Simulation summary

formula; symmetry; case; theory; remark; result
Ti12InSn3; Pmmm; neutral Ti vacancy (site 1 of 5), 32-atom cell; HSE12; -; electronic density of states near the Fermi level (within about 0.4 eV) 0.862 states/eV per atom
monoclinic rubidium superoxide (RbO2); C2/c; (010) surface plane, d_slab = 6.8 Å; DFT (PBEsol); -; surface formation energy 0.22 J m-2
monoclinic WNb2S6; C2/m; -; GFN1-xTB (tight binding); -; electronic density of states near the Fermi level (within about 0.4 eV) 0.658 states/eV per atom
orthorhombic Ga6Fe6Mn; Immm; neutral Ga-site vacancy (VGa) (10-fold site), 26 atoms per supercell; HSE06 hybrid DFT; -; "electronic density of states near the Fermi level (within about 0.4 eV) 0.337 states/eV per atom; degree of spin polarisation around EF -28.91 %; M_tot per cell 37.67 μB; maximum local spin moment 4.231 μB"
2H-niobium disulfide; P63/mmc; S-site Br (BrS), dopant: Br, 2.78%; SG4; doubtful: the cells may differ in a second way, such as a distortion that only some of them made, so their differences needn't come from the stated change; electronic density of states near the Fermi level (within about 0.4 eV) 0.641 states/eV per atom
cubic InAl3Pt4Ta4; P-43m; -; DFT (PBEsol); -; "transverse elastic wave velocity in the polycrystal 2.531 km s⁻¹; θD from elastic constants 318.5 K"
LiBa2AgP2; P-6m2; (11-20) surface, 4.4 Å film; HSE06 hybrid DFT; -; computed Eg^dir 1.127 eV
tetragonal PtCo2Fe(100); I-4m2; d_slab = 3.6 Å; BEEF-vdW; doubtful: it includes the strain energy of another functional's geometry; surface formation energy 2.21 J m-2